Calculated properties

* matlockite-type CeOCl, neutral Li interstitial (Li$_\text{i}$), 24-atom cell, from the pure elements: r2SCAN (remark: doubtful: it includes the strain energy of another functional's geometry) formation energy -0.19 eV